Computed values

AgCu<sub>2</sub>SiF<sub>8</sub> (P-1) / HSE06 / calculated band-gap energy 0.65 eV
SrLaMnRuO<sub>6</sub> (Pc) / HSE06 / calculated band-gap energy 0.98 eV
Hg<sub>2</sub>ZnTe<sub>3</sub> (Cc) / GW (G₀W₀@HSE06) / calculated band-gap energy 0.81 eV
C<sub>4</sub>H<sub>14</sub>CaN<sub>2</sub>O<sub>7</sub> (P-1) / HSE06 / calculated band-gap energy 6.23 eV
Mg<sub>2</sub>BN<sub>2</sub>Br (C2/c) / HSE06 / calculated band-gap energy 4.61 eV
C2H9AsN4O4S (P-1) / r²SCAN+rVV10 / calculated band-gap energy 3.70 eV
SnIrO<sub>4</sub> (Cmmm) / HSE06 / calculated band-gap energy 1.00 eV
NaNi(SO<sub>4</sub>)F (C2/c) / HSE06 / calculated band-gap energy 5.76 eV
Na<sub>2</sub>YScTe<sub>4</sub> (P2/m) / HSE06 / calculated band-gap energy 1.59 eV
PdSn4S3 (Pm) / r²SCAN+rVV10 / calculated band-gap energy 0.00 eV
Na<sub>2</sub>CaZn<sub>2</sub>S<sub>4</sub> (C2/m) / HSE06 / calculated band-gap energy 3.31 eV
Ca<sub>2</sub>NiIrN<sub>2</sub> (P4<sub>2</sub>/mnm) / HSE06 / calculated band-gap energy 0.00 eV
Na<sub>2</sub>Al<sub>2</sub>Se<sub>3</sub> (C2/m) / HSE06 / calculated band-gap energy 2.61 eV
Sr<sub>3</sub>Al<sub>2</sub>Ge<sub>3</sub> (Cmcm) / HSE06 / calculated band-gap energy 0.00 eV
La<sub>6</sub>Ir<sub>3</sub>Se (P2<sub>1</sub>/m) / r²SCAN / calculated band-gap energy 0.00 eV
YZr3F15 (P-1) / HSE06 / calculated band-gap energy 8.11 eV
Ni(NH<sub>3</sub>)<sub>2</sub>C<sub>2</sub>O<sub>4</sub> (C2/c) / HSE06 / calculated band-gap energy 4.31 eV
PbHfCl<sub>6</sub> (P-31c) / HSE06 / calculated band-gap energy 4.95 eV
KAuH<sub>2</sub>Cl<sub>8</sub> (P-1) / HSE06 / calculated band-gap energy 2.94 eV
Ca2HfO4 (Pbam) / HSE06 / calculated band-gap energy 5.46 eV
V<sub>3</sub>Cr<sub>2</sub>Ru<sub>3</sub> (Immm) / r²SCAN / calculated band-gap energy 0.00 eV
Ag3UI2Cl6 (C2/m) / r²SCAN+U / calculated band-gap energy 0.93 eV
Cs<sub>2</sub>Li<sub>2</sub>HfTe<sub>4</sub> (C222) / HSE06 / calculated band-gap energy 2.49 eV
K3FeAs2O6 (P-3m1) / HSE06 / calculated band-gap energy 2.59 eV